Simulation summary

Calculations on MnAl$_2$Ga (P6$_3$/mmc) (↑↓↑↓ spin order) with DFT (LDA) (remark: doubtful: it includes the strain energy of another functional's geometry) yield an energy relative to the solution from a ferromagnetic initial guess of 17.77 meV per Mn atom. With DFT (LDA), we obtain for ThMn2Si2 (I4/mmm) (spins up-up-down) (remark: doubtful: it includes the strain energy of another functional's geometry) an energy relative to the solution from a ferromagnetic initial guess of -16.92 meV per Mn atom. With DFT-r2SCAN, we obtain for NbMnNi2 (I4/mmm) (spins 120° spiral) (remark: doubtful) an energy relative to the solution from a ferromagnetic initial guess of 149.2 meV per Mn atom. With HSEsol, we obtain for MnPdSb$_4$ (P2/m) (↑↓↑↓ spin order) (remark: doubtful: it includes the strain energy of another functional's geometry) an energy relative to the solution from a ferromagnetic initial guess of -3.566 meV per Mn atom. With DFT-HSE06, we obtain for MnBPb (P2$_1$/m) (↑↓↑↓ spin order) (remark: doubtful: the result may owe much to the strain of another method's geometry) an energy relative to the solution from a ferromagnetic initial guess of -176.8 meV per Mn atom. With DFT (LDA), we obtain for MnSnSe4 (P2/m) (spins up-up-down-down) (remark: doubtful) an energy relative to the solution from a ferromagnetic initial guess of 9.150 meV per Mn atom. Calculations on MnPdP (Pmmn) (↑↓↑↓ spin order) with MS-PBEl (remark: doubtful: it includes the strain energy of another functional's geometry) yield an energy relative to the solution from a ferromagnetic initial guess of 383.4 meV per Mn atom. Calculations on Nb$_2$MnIr$_3$ (Cmmm) (120° spin-spiral state) with DFT (LDA) (remark: doubtful) yield an energy relative to the solution from a ferromagnetic initial guess of 10.96 meV per Mn atom. With BEEF-vdW, we obtain for LiMnAu2 (Fm-3m) (spins up-up-down-down) (remark: doubtful) an energy relative to the solution from a ferromagnetic initial guess of 21.27 meV per Mn atom. Calculations on ZrNbMn$_4$ (F$\bar{4}$3m) (noncollinear tetrahedral spin configuration) with rev-vdW-DF2 (remark: doubtful: it includes the strain energy of another functional's geometry) yield an energy relative to the solution from a ferromagnetic initial guess of 17.91 meV per Mn atom. With DFT-HSE06, we obtain for MnMoAs$_2$ (Pmn2$_1$) (↑↓↑↓ spin order) (remark: doubtful) an energy relative to the solution from a ferromagnetic initial guess of 249.5 meV per Mn atom. With DFT-PBEsol, we obtain for MnHgTe$_2$ (R$\bar{3}$m) (↑↑↓↓ spin order) (remark: doubtful) an energy relative to the solution from a ferromagnetic initial guess of 76.49 meV per Mn atom. With DFT-PBEsol, we obtain for ScMnAsO (P4/nmm) (↑↓↑↓ spin order) (remark: doubtful) an energy relative to the solution from a ferromagnetic initial guess of 75.06 meV per Mn atom. Calculations on CMn₂ (C2/m) (spins 90° spiral) with DFT-HSE06 (remark: doubtful: it includes the strain energy of another functional's geometry) yield an energy relative to the solution from a ferromagnetic initial guess of 143.7 meV per Mn atom. Calculations on ordered Hf$_{0.5}$Zr$_{0.5}$Mn$_2$ (F$\bar{4}$3m) (noncollinear tetrahedral spin configuration) with WC (remark: doubtful: it includes the strain energy of another functional's geometry) yield an energy relative to the solution from a ferromagnetic initial guess of 31.00 meV per Mn atom. Calculations on YbMnSb$_2$ (P4/nmm) (↑↑↓↓ spin order) with DFT-r2SCAN (remark: doubtful) yield an energy relative to the solution from a ferromagnetic initial guess of 46.92 meV per Mn atom. Calculations on Ti$_2$Mn$_2$Ir$_2$GaSi (C222) (120° spin-spiral state) with BLYP (remark: doubtful: it includes the strain energy of another functional's geometry) yield an energy relative to the solution from a ferromagnetic initial guess of 12.60 meV per Mn atom. Calculations on MnIr$_3$ (I4/mmm) (120° spin-spiral state) with DFT-r2SCAN (remark: doubtful) yield an energy relative to the solution from a ferromagnetic initial guess of -107.7 meV per Mn atom. Calculations on TiMnAs (P$\bar{6}$2m) (up-up-down spin configuration) with DFT-r2SCAN (remark: doubtful) yield an energy relative to the solution from a ferromagnetic initial guess of -24.88 meV per Mn atom. Calculations on Y$_3$Ni$_2$MnAl$_3$ (P$\bar{6}$2m) (up-up-down spin configuration) with DFT (LDA) (remark: doubtful) yield an energy relative to the solution from a ferromagnetic initial guess of -12.56 meV per Mn atom. Calculations on Ba$_2$MnNiAs$_2$N (P1) (120° spin-spiral state) with optB86b-vdW (remark: doubtful: it includes the strain energy of another functional's geometry) yield an energy relative to the solution from a ferromagnetic initial guess of 32.94 meV per Mn atom. Calculations on MnCo$_2$B$_4$ (Immm) (↑↑↓↓ spin order) with DFT-HSE06 (remark: doubtful: it includes the strain energy of another functional's geometry) yield an energy relative to the solution from a ferromagnetic initial guess of 21.29 meV per Mn atom. With OFR2, we obtain for MnCu$_4$In (F$\bar{4}$3m) (↑↑↓↓ spin order) (remark: doubtful) an energy relative to the solution from a ferromagnetic initial guess of 65.85 meV per Mn atom. Calculations on L21 Cu$_2$MnSn (noncollinear tetrahedral spin configuration) with DFT-PBEsol (remark: doubtful) yield an energy relative to the solution from a ferromagnetic initial guess of 55.60 meV per Mn atom.